KAg₃Cl₂F₄ in Cmmm was studied in r²SCAN, where its average nearest-neighbor distance around Cl (CN = 2) equals 2.348 angstrom.
Within PBEsol, a rubidium dopant on a cesium site (Rb_Cs) in CsK₂Au₃Sb₂ in R3̄m (1 in 4) is found to have a substitution energy of 0.15 eV.
Sc₄Zn₆SiGe in Fmm2 was studied in r²SCAN (remark: doubtful: the cell and its end members may not have kept one structure), where its alloy formation enthalpy from the Fmmm parent compounds Sc₂Zn₃Si and Sc₂Zn₃Ge equals 0.011 meV per atom.
SrYZn₂Ga₂ in P3̄m1 was studied in r²SCAN, where its unit cell dimension a equals 4.463 angstrom and its unit-cell parameter c equals 7.767 angstrom.